{"formula": "AlGaNP", "sg": "Pm", "case": "1 + 1 superlattice", "xc": "MACE-MPA-0 (machine-learned potential)", "atomic volume [Å3/atom]": 15.6}
{"formula": "Al4Cu2NbTi", "sg": "P-4m2, tetragonal", "xc": "GGA-PBEsol", "calculated electronic band gap [eV]": 0.00}
{"formula": "Mo2NbTaS8", "sg": "Pm, monoclinic", "case": "1:1 superlattice", "xc": "optB88-vdW", "remark": "doubtful: it includes the strain energy of another functional's geometry", "enthalpy of formation [eV atom⁻¹]": -1.13}
{"formula": "LiNaTeSe", "sg": "P3m1, trigonal", "case": "2:2 superlattice", "xc": "r²SCAN", "enthalpy of formation [eV atom⁻¹]": -0.87}
{"formula": "Zn4TeSSe2", "sg": "P3m1", "case": "2 + 2 superlattice", "xc": "rev-vdW-DF2", "directionally averaged hole effective mass (harmonic mean) [m0]": 0.237}
{"formula": "BiSbTe3", "case": "sheet, two layers, parallel, Te over Te", "xc": "PBE+D3(BJ)", "electron affinity χ [eV]": 4.22}
{"formula": "Hf2LaRbO6", "sg": "Amm2, orthorhombic", "xc": "SevenNet-0 (machine-learned potential)", "atomic volume [Å3/atom]": 14.3}
{"formula": "TaTiN2", "sg": "P-6m2, hexagonal", "xc": "PET-MAD-S 1.6 (machine-learned potential)", "compression modulus [GPa]": 271}
{"formula": "Al4IrNiCo2", "sg": "P4/mmm, tetragonal", "case": "2:2 superlattice", "xc": "PET-OMat-S (machine-learned potential)", "enthalpy of formation [eV atom⁻¹]": -0.69}
{"formula": "ordered MoS1.5Se0.5", "sg": "P3m1, trigonal", "xc": "PBE+D3(BJ)", "orientationally averaged electronic relative permittivity ε_r,∞": 13.28, "long-wavelength index of refraction (isotropic average)": 3.644}
{"formula": "Li2FeO2", "sg": "P-3m1", "xc": "LDA", "total magnetic moment per atom [Bohr magnetons per atom]": 0.80}
{"formula": "CdF2", "case": "atomically thin sheet, bilayer, 180° twist, F on top of F", "xc": "HSE", "ionization potential (IP) [eV]": 10.37}